| formula | space group | system | method | remark | result |
|---|---|---|---|---|---|
| SiH2Cl2 bound to the Si-terminated (210) face of HfSi (unit cell with b < c < a) | - | - | optB88-vdW//rev-vdW-DF2 | the same calculation in rev-vdW-DF2 missed its lab check | adsorption energy (negative if bound) -1.70 eV; formation energy (against HCl(g), SiH4(g) and H2(g)) -3.35 eV |
| amorphous Al2O3 with 7.2×10¹⁴ OH/cm² | - | reaction O-H* + MoO2Cl2 → O-MoO2Cl* + HCl at a full inhibitor layer of chlorotrimethylsilane (bound by SiMe3Cl + H* → SiC3H9* + HCl; 2.7 per nm²), less one molecule per cell,, 1.11 nm² cell, gas at 10 Pa | transition-state theory on HSE06-D3(BJ)//r2SCAN+rVV10 | not checked against measurements; one patch of a glass that a learned potential made; the slab has a lower form; with estimated vibrations | log10 of the net rate per site in s⁻¹, ignoring competing reactions (250 °C) 1.5; log10 of the net rate per site in s⁻¹, ignoring competing reactions (400 °C) 1.0; log10 of the net rate per site in s⁻¹, ignoring competing reactions (550 °C) 0.7 |
| otherwise chlorine-covered silicon (001)-(2×1) surface | - | reaction GeH4(g) → GeH3* + H* (dissociative adsorption) at the two atoms of one dimer (bare Si and bare Si), 2.36 nm² cell | transition-state theory on HSE06-D3(BJ)//r2SCAN+rVV10 with a CCSD(T) cluster correction | r2SCAN+rVV10 missed its lab check on barriers | log10 of the rate constant of crossing the barrier in s⁻¹ (from the adsorbed state, 800 °C) 10.6; log10 of the rate constant of crossing the barrier in s⁻¹ (from the adsorbed state, 1000 °C) 10.9 |
| NH2-covered SiO2(101) in the α-cristobalite phase with an areal density of 4.9 NH2/nm² | - | RuO4 adsorbed, 1.63 nm² cell | transition-state theory on r2SCAN+rVV10 | not checked against measurements; the slab has a lower form; the surface is metastable, as it has a lower form | Arrhenius activation energy of molecular desorption (250 °C) 0.39 eV; log10 of the prefactor of molecular desorption in s⁻¹ (250 °C) 15.7; log10 of the rate constant of molecular desorption in s⁻¹ (150 °C) 11.0; log10 of the rate constant of molecular desorption in s⁻¹ (250 °C) 12.0; log10 of the rate constant of molecular desorption in s⁻¹ (350 °C) 12.5; log10 of the rate constant of molecular desorption in s⁻¹ (450 °C) 12.9 |
| GeLuRh | Pnma | r2SCAN structure, axes b < a < c | HSE06 + Boltzmann transport with a constant mean free path | not checked against measurements | transverse orbital magnetoresistance Δρ/ρ (averaged over three axes, with field times mean free path at 100 T nm) 0.82 %; transverse orbital magnetoresistance Δρ/ρ (averaged over three axes, with field times mean free path at 1000 T nm) 29 %; longitudinal orbital magnetoresistance Δρ/ρ (averaged over three axes, with field times mean free path at 100 T nm) 0.37 %; longitudinal orbital magnetoresistance Δρ/ρ (averaged over three axes, with field times mean free path at 1000 T nm) 12 % |
| process SiH3(OAc)(g) + e⁻ → SiH2(OAc)(g) + H⁺(g) + 2e⁻ | - | - | ωB97M-V//ωB97X-D3(BJ) | not checked against measurements | thermochemical threshold energy at 0 K 17.45 eV |
| gaseous WF3Cl3 | - | name: trichlorotrifluorotungsten | ωB97M-V//ωB97X-D3(BJ) | not checked against measurements | vertical ionization energy 11.82 eV; adiabatic ionization energy 10.78 eV; vertical electron affinity 3.88 eV; adiabatic electron affinity 4.17 eV; anion vertical detachment energy 4.47 eV |
| polar Pca2₁ phase of HfO2 with 3.12 cat.% Ca and compensating vacancies on 1.56% of O sites | - | (001) film at -1% biaxial strain, one quasi-random Hf31CaO63 cell | r2SCAN meta-GGA | not checked against measurements | lattice constant a 5.198 Å; lattice constant b 4.983 Å; lattice constant c 5.111 Å |
| C_Si near the interface of SiO2 with the polar (0001) and (000-1) faces of 4H-SiC | - | 0.8 Å into the 4H-SiC from interface 1, the Si face, (0001), of 4H-SiC against SiO2, at a site bonded to 3 C + 1 O, Fermi level at the VBM of 4H-SiC, against graphite and Si | HISS | one site in one model; not checked against measurements | formation energy (charge 0) 5.19 eV; formation energy (charge -1) 8.61 eV |
| amorphous In-Ga-Zn-O (In:Ga:Zn = 1:3:6) | - | Ga atom (bonded to 5 O; 2.79 Å from the defect) at interstitial H (charge -1; as a hydroxyl; nearest metals Zn at 2.5 Å, Zn at 2.6 Å, Zn at 2.7 Å, Ga at 2.8 Å and Ga at 2.8 Å) | r2SCAN meta-GGA | such values missed their lab check; a learned potential made the glass; metals trap two of the electrons, and in HSE06 such forms are almost never as stable as charge +1 | quadrupole coupling C_Q of ⁷¹Ga -13.2 MHz; field-gradient asymmetry η 0.22 |
| Nb5Ga4 | P63/mcm | r2SCAN structure | r2SCAN meta-GGA | - | ballistic conductance per area (across the (0001) plane) 0.306 ×10¹⁵ S/m²; ballistic conductance per area (across the (10-10) plane) 0.270 ×10¹⁵ S/m²; ballistic conductance per area (across the (11-20) plane) 0.270 ×10¹⁵ S/m²; ballistic conductance per area (across the (10-11) plane) 0.303 ×10¹⁵ S/m² |
| CH2CNCH2 adsorbate on IrSi(011) with Si termination, indexed with axes b < a < c | - | - | rev-vdW-DF2 | - | net Bader charge on the adsorbate -1.12 e; work function change on adsorption (one adsorbate per 1.57 nm²) -0.20 eV; highest harmonic wavenumber of the adsorbate 2993 cm-1 |